Calculated properties

BLYP run on Mg3Cu4Al (No. 139) finished: density of states within about 0.2 eV of the Fermi energy = 0.235 states/eV per atom
WC run on Li8Si (I4/mmm) finished: density of states within about 0.2 eV of the Fermi energy = 0.318 states/eV per atom
DFT-LDA run on L21 Co2MnGa finished: density of states within about 0.2 eV of the Fermi energy = 0.554 states/eV per atom, ⟨vF⟩ = 1.915 10⁵ m/s, spin polarization near EF = 79.61 %, maximum spin magnetic moment on a single atom = 2.547 μB; vs expt.: ordered moment = 3 μB (L21, for Mn)
rSCAN run on Ga2NAs (R3m), +1.6% biaxial strain in the (0001) plane finished: density of states within about 0.2 eV of the Fermi energy = 0.106 states/eV per atom
DFT-LDA run on Ti4CoPd (No. 123) finished: density of states within about 0.2 eV of the Fermi energy = 0.908 states/eV per atom, maximum spin magnetic moment on a single atom = 0.000 μB, spin polarization near EF = 0.01 %
PBEsol+SOC run on La2PdCuSi4 (Amm2) finished: density of states within about 0.2 eV of the Fermi energy = 0.312 states/eV per atom
DFT (PBEsol) run on PdCu2 (No. 12), external pressure of 16 GPa finished: density of states within about 0.2 eV of the Fermi energy = 0.335 states/eV per atom
revTPSS run on Y2Cr2C3 (C2/m) finished: density of states within about 0.2 eV of the Fermi energy = 0.664 states/eV per atom
DFT (PBEsol) run on SrCuTiH6 (No. 216) finished: density of states within about 0.2 eV of the Fermi energy = 0.822 states/eV per atom, spin polarization near EF = 85.22 %, maximum spin magnetic moment on a single atom = 0.696 μB
HSE12s run on Sn2Te (No. 63) finished: density of states within about 0.2 eV of the Fermi energy = 0.062 states/eV per atom
rVV10 run on BaCuTe2 (No. 129) finished: density of states within about 0.2 eV of the Fermi energy = 0.239 states/eV per atom
HSE12 run on MnPd8 (No. 139), -0.5% equibiaxial strain in (110) finished: density of states within about 0.2 eV of the Fermi energy = 0.372 states/eV per atom, spin polarization near EF = -57.36 %, maximum spin magnetic moment on a single atom = 4.473 μB
MS2 run on PtAuPb2 (P-3m1) finished: density of states within about 0.2 eV of the Fermi energy = 0.424 states/eV per atom, ⟨vF⟩ = 8.722 10⁵ m/s
HSE06 hybrid DFT run on MgCuSTe (P4/mmm), at 3 GPa finished: density of states within about 0.2 eV of the Fermi energy = 0.283 states/eV per atom, ⟨vF⟩ = 6.692 10⁵ m/s
HSE06 hybrid DFT run on Ti5In3 (No. 65) finished: density of states within about 0.2 eV of the Fermi energy = 0.748 states/eV per atom, GH = 52.34 GPa, Young's modulus (Voigt–Reuss–Hill average) = 135.6 GPa, νH = 0.295, polycrystalline P-wave velocity = 5.249 km s⁻¹, polycrystalline transverse sound velocity = 2.829 km s⁻¹
DFT-LDA run on Mn2CoPd (P4/mmm) finished: density of states within about 0.2 eV of the Fermi energy = 0.719 states/eV per atom, spin polarization near EF = 49.73 %, maximum spin magnetic moment on a single atom = 3.221 μB
r2SCAN meta-GGA run on NiAs-type PtSn (No. 194) finished: density of states within about 0.2 eV of the Fermi energy = 0.348 states/eV per atom, ⟨vF⟩ = 10.30 10⁵ m/s, GH = 48.47 GPa, Young's modulus (Voigt–Reuss–Hill average) = 130.9 GPa, second-order elastic constant C11 = 187.7 GPa, second-order elastic constant C12 = 134.2 GPa
DFT (PBEsol) run on CrV2MoN4 (P-3m1) finished: density of states within about 0.2 eV of the Fermi energy = 0.379 states/eV per atom
DFT-LDA run on plumbic oxide (No. 141) finished: density of states within about 0.2 eV of the Fermi energy = 0.505 states/eV per atom
r2SCAN+SOC run on CoIn (No. 221) finished: density of states within about 0.2 eV of the Fermi energy = 0.613 states/eV per atom, maximum spin magnetic moment on a single atom = 0.925 μB, maximum absolute m_orb over all atomic sites = 0.039 μB
HSE06 hybrid DFT run on LaAu4Ag (F-43m) finished: density of states within about 0.2 eV of the Fermi energy = 0.471 states/eV per atom
rMS-RPBEl run on BaGe2 (P6/mmm) finished: density of states within about 0.2 eV of the Fermi energy = 0.533 states/eV per atom, ⟨vF⟩ = 5.381 10⁵ m/s, structural energy difference relative to the I41/amd form = 33.31 meV per atom
DFT (PBEsol) run on mercury monoxide (No. 221) finished: density of states within about 0.2 eV of the Fermi energy = 0.512 states/eV per atom, ⟨vF⟩ = 1.882 10⁵ m/s
PBEsol+SOC run on La2NBi (P4/nmm) finished: density of states within about 0.2 eV of the Fermi energy = 0.144 states/eV per atom